We ran DFT-r2SCAN on vacancy-mediated migration of indium in CuAl2 (space group I4/mcm) (substituting for Al, as a complex with a vacant Al site) (remark: not checked against measurements; activation energies built on it missed their lab check) and found that its in-plane migration barrier, (110) plane is 0.88 eV, its upper bound on the barrier to 3D long-range migration, E_m is 1.18 eV and its energy of the highest solute–vacancy exchange transition state above the lowest-energy solute–vacancy pair is 0.88 eV.

We ran DFT-PBEsol on diffusion of the interstitial H in bulk diamond-cubic Si (with charge -1) (remark: not checked against measurements; no finite-size charge correction) and found that its migration barrier E_m is 0.34 eV.

When vacancy-mediated migration of silver in MoSi2 (space group I4/mmm) (substituting for Mo, as a complex with a vacant Mo site) is calculated with DFT-r2SCAN (remark: not checked against measurements; an upper bound; activation energies built on it missed their lab check), the in-plane migration barrier, (001) plane is 6.45 eV and the upper bound on the barrier to 3D long-range migration, E_m is 7.56 eV.

When aluminum-vacancy-assisted migration of aluminum-site boron in wurtzite AlN (path: the lowest for long-range travel within one plane, charge -3) is calculated with DFT-PBEsol (remark: not checked against measurements), the diffusion barrier is 1.82 eV.

When the Ni vacancy on Si-terminated fluorite NiSi2(111) (without reconstruction, thermodynamically most stable termination) is calculated with RPBE (remark: the same calculation in r2SCAN missed its lab check on pure metals' adatoms; a lower path may exist; a lower form of the defect may exist; this ideal face wouldn't be stable in equilibrium), the E_m is 1.54 eV.

When vacancy-mediated migration of ruthenium in TaN (space group P-6m2) (substituting for Ta, as a complex with a vacant Ta site) is calculated with HSE06 on r2SCAN geometries (remark: not checked against measurements; a hybrid on so coarse a k-mesh is unreliable in a metal; activation energies built on it missed their lab check), the in-plane migration barrier, (001) plane is 3.51 eV.

We ran DFT-PBEsol on the platinum self-interstitial in Pt2Al3 (space group P-3m1) (remark: the same calculation in r2SCAN missed its lab check on diffusion in compounds; a lower path may exist) and found that its migration barrier along c is 3.12 eV and its E_a of diffusion along [001], formation energy included, stoichiometric material at 300 °C is 4.34 eV.

We ran DFT-HSE06 on ruthenium hopping between interstitial positions in 4H-SiC (path: the lowest for long-range travel within one plane, charge +2) (remark: not checked against measurements) and found that its diffusion barrier is 3.55 eV.

When the aluminum self-interstitial in Al3Sc (space group Pm-3m) is calculated with DFT-r2SCAN (remark: this method missed its lab check on diffusion in compounds; no saddle was resolved above the path's highest minimum; the saddle point is unconfirmed), the diffusion barrier is 0.08 eV and the diffusion activation energy Q, E_f + E_m, stoichiometric composition at 300 °C is 3.17 eV.

We ran DFT-r2SCAN on vacancy-mediated migration of cobalt in TiN (space group Fm-3m) (substituting for Ti, as a complex with a vacant Ti site) (remark: not checked against measurements; activation energies built on it missed their lab check) and found that its barrier to long-range 3D migration is 3.13 eV and its energy of the highest solute–vacancy exchange transition state above the lowest-energy solute–vacancy pair is 1.51 eV.

We ran DFT-HSE06 on nickel hopping between interstitial positions in wurtzite GaN (space group P63mc) (path: the lowest for long-range travel within one plane, charge +2) (remark: not checked against measurements) and found that its diffusion barrier is 1.82 eV.

We ran HSE06 on r2SCAN geometries on vacancy-mediated migration of silver in HfN (space group Fm-3m) (substituting for N, as a complex with a vacant N site) (remark: not checked against measurements; a hybrid on so coarse a k-mesh is unreliable in a metal; activation energies built on it missed their lab check) and found that its barrier to long-range 3D migration is 3.24 eV.

When H migration by the interstitial mechanism in rutile GeO2 (space group P42/mnm) (path: the lowest for long-range travel along one line, charge +1) is calculated with DFT-HSE06 (remark: not checked against measurements), the diffusion barrier is 0.73 eV, the pressure derivative of the migration barrier, dE_m/dP is -0.3 Å³, the ∂E_m/∂ε_biax in the (001) plane, tensile strain positive is -3 meV/%, the lowest (signed) strain coefficient of the migration energy among orientations, under uniaxial tension along [100] is -17 meV/% and the highest change in migration barrier per unit tensile strain over all orientations, uniaxial stress along [100] is 15 meV/%.

When vacancy-mediated migration of platinum in TaC (space group Fm-3m) (substituting for C, as a complex with a vacant C site) is calculated with DFT-r2SCAN (remark: not checked against measurements; activation energies built on it missed their lab check), the barrier to long-range 3D migration is 3.42 eV and the energy of the highest solute–vacancy exchange transition state above the lowest-energy solute–vacancy pair is 2.82 eV.

We ran DFT-r2SCAN on vacancy-mediated migration of palladium in NiAl (space group Pm-3m) (substituting for Ni, as a complex with a vacant Ni site) (remark: not checked against measurements; an upper bound; activation energies built on it missed their lab check) and found that its barrier to long-range 3D migration is 2.76 eV and its energy of the highest solute–vacancy exchange transition state above the lowest-energy solute–vacancy pair is 2.57 eV.

When vacancy-mediated migration of aluminum in W (space group Im-3m) (substituting for W, as a complex with a vacant W site) is calculated with DFT-r2SCAN (remark: not checked against measurements), the barrier to long-range 3D migration is 2.12 eV, the energy of the highest solute–vacancy exchange transition state above the lowest-energy solute–vacancy pair is 0.69 eV and the solute–vacancy binding enthalpy at 0 K (positive when the pair is bound) is 0.24 eV.